- MgHg6Se5Te2 [No. 160]: HSE calculated band gap 0.00 eV
- intermetallic PtCu3Al [No. 44]: MACE-MPA-0 (machine-learned potential) Hill shear modulus 54.43 GPa, modulus of elasticity (Hill average) 145.6 GPa, ν_VRH 0.338, isotropic aggregate VP 4.615 km/s, transverse sound velocity vt of the polycrystalline aggregate 2.285 km/s, elastic Debye temperature θD 323.5 K
- In5B2P5As2 [No. 44]: GGA-PBEsol volume per atom 21.5 Å3/atom
- CO2 [No. 136]: HSE calculated minimum vertical band gap 8.959 eV
- Nb2C (niobium carbide) [No. 164], biaxially strained by +2.25% in the (10-10) plane, cell otherwise fixed: r²SCAN mean nearest-neighbor separation 2.203 angstrom, minimum distance from C to its nearest neighbors 2.203 angstrom, maximum first-shell C–neighbour separation r_max 2.230 angstrom
- Nb6FePd [Pm-3]: GGA-PBEsol (remark: without LO-TO splitting) ω_max(Γ) 293 1/cm
- AgCoRhF6 (silver cobalt rhodium fluoride) [No. 149]: r²SCAN largest atomic spin magnetic moment 2.754 μB, median energy of optical transitions 7.325 eV
- PdIr2Si2 (palladium iridium silicide) [No. 164]: HSE density of states within about 0.2 eV of the Fermi energy 0.389 states/eV per atom, Hill shear modulus 40.93 GPa, modulus of elasticity (Hill average) 115.5 GPa, C11 335.9 GPa, C12 213.2 GPa, C13 181.6 GPa
- Lu6In2O (lutetium indium oxide) [No. 225], ε_biax = +2% in the (001) plane: WC density of states within about 0.2 eV of the Fermi energy 0.906 states/eV per atom
- Pt2PdNi3 [P2/m]: r²SCAN density of states within about 0.2 eV of the Fermi energy 1.003 states/eV per atom, spin polarization near the Fermi level -62.92 %, largest atomic spin magnetic moment 0.938 μB
- LaYAl2O6 (lanthanum yttrium aluminum oxide) [No. 44], +0.8% strain applied along the [100] axis: HSE06@PBE calculated band gap 5.95 eV
- Ag2CuIn3 [P3m1]: GGA-PBEsol volume per atom 19.4 Å3/atom
- La5Y3Sb8 (lanthanum yttrium antimonide) [No. 166], ε_biax = +1.5% in the (0001) plane: vdW-DF3-opt1 calculated band gap 0.00 eV
- Co2Cu2Ni [P-1], P-1 order with 50% unlike pairs: EAM (force field) ΔE vs. C2/m order -3.088 meV atom⁻¹
- NbMoPt6 [P4/mmm]: r²SCAN magnetic moment 0.38 μB per atom
- BaPb3O4 (barium lead oxide) [No. 190]: DD-PBE0 calculated band gap 3.08 eV
- intermetallic PtIn2 [No. 140]: r2SCAN+rVV10 (remark: doubtful: it includes the strain energy of another functional's geometry) enthalpy of formation -0.48 eV atom⁻¹
- scheelite-type LuVO4 [No. 88], ε_biax = -1.2% in the (110) plane: GGA-PBEsol (remark: doubtful) mh* (harmonic average over directions) 1.881 m0
- VRuCoSi3 (vanadium ruthenium cobalt silicide) [No. 25]: r²SCAN enthalpy of formation -0.37 eV atom⁻¹
- intermetallic Sc3CoZn2 [No. 123]: vdW-DF-cx magnetic moment 0.00 μB per atom
- BaCa3S4 [P4/mmm], on the lattice of BaSr3S4: GGA-PBEsol Hill shear modulus 26.34 GPa, modulus of elasticity (Hill average) 62.23 GPa, C11 70.29 GPa, C12 18.66 GPa, C13 14.06 GPa
- C2Cl16Si6 [P-1], at 1.5 GPa: HSE06+D3 a-axis lattice constant 8.317 angstrom, unit-cell edge length b 8.723 angstrom, lattice constant c 8.872 angstrom, crystallographic density Dx 2.291 g/cm3, mean nearest-neighbor separation 1.978 angstrom, minimum distance from Si to its nearest neighbors 1.895 angstrom
- Au4SnSb (gold tin antimonide) [No. 99]: HSE compression modulus 97 GPa
- ZnTe [Pnma], at 0.5 GPa: r²SCAN maximum first-shell Te–neighbour separation r_max 2.611 angstrom, volumetric strain -3.544 %